{"formula": "biaxially strained (+3.0%) clean Si(001)-(2×1)", "case": "reaction Si2H6(g) → SiH3* + SiH3* (dissociative adsorption; the two halves go to facing atoms of two dimer rows) at whichever two nearby dimer atoms give the lowest path (bare Si and bare Si), periodic surface cell, 2.51 nm²", "xc": "transition-state theory on r2SCAN+rVV10", "remark": "this method missed its lab check on barriers; a bare dimer is flat rather than buckled in some state; a barrierless path may exist; a spin crossing wasn't calculated; on this stretched face a flat dimer may be lower", "log10(rate/s⁻¹) per free site from the gas at 1 Torr, 400 °C": 2.8, "log10(rate/s⁻¹) per free site from the gas at 1 Torr, 600 °C": 2.8, "log10(rate/s⁻¹) per free site from the gas at 1 Torr, 800 °C": 2.8, "log10(rate/s⁻¹) per free site from the gas at 1 Torr, 1000 °C": 2.8, "log10 k (s⁻¹) for barrier crossing from the adsorbed state, 400 °C": 9.1, "log10 k (s⁻¹) for barrier crossing from the adsorbed state, 600 °C": 10.0}
{"formula": "TMS-functionalized amorphous SiO2 with 2.1 O-TMS groups/nm² and 2.1 OH groups/nm²", "case": "etch step (*O)3Si(OH) + H2O(g) → (*O)2Si(OH)2 + *OH (H2O breaking the Si-O back bond), initial coordination shell of the reacting Si: 4 O at 1.60, 1.61, 1.62 and 1.65 Å, scissile bond 1.65 Å, supercell area 1.45 nm²", "xc": "transition-state theory on HSE06-D3(BJ)//r2SCAN+rVV10 with a CCSD(T) cluster correction", "remark": "r2SCAN+rVV10 missed its lab check on barriers; a higher saddle may lie on the way; one patch of a glass that a learned potential made; one site of one small amorphous model", "log10(r/s⁻¹) for barrier crossing per vacant site from the gas at 1 Torr and 25 °C": -18.5, "log10(r/s⁻¹) for barrier crossing per vacant site from the gas at 1 Torr and 250 °C": -9.8, "log10(r/s⁻¹) for barrier crossing per vacant site from the gas at 1 Torr and 600 °C": -5.0, "log₁₀ of the surface reaction rate constant k (s⁻¹) from the adsorbed state at 25 °C": -14.9, "log₁₀ of the surface reaction rate constant k (s⁻¹) from the adsorbed state at 250 °C": -3.4, "log₁₀ of the surface reaction rate constant k (s⁻¹) from the adsorbed state at 600 °C": 2.7}